Computed values

Ta4SeS (P4mm)
functional: r2SCAN+rVV10
volume: 17.9 Å³ per atom

MgHgSnSiP4 (121) surface (I-4)
functional: DFT-r2SCAN
surface energy: 0.79 J/m²

Bi3InS6 (11-20) surface (R3m)
functional: r2SCAN+rVV10
surface energy: 0.61 J/m²

SrCd3O4 (Cmmm), gap: HSE06, wavelength: 589, thickness: 500
functional: DFT-r2SCAN
calculated Kane energy of the transition across the least direct gap: 0.00 eV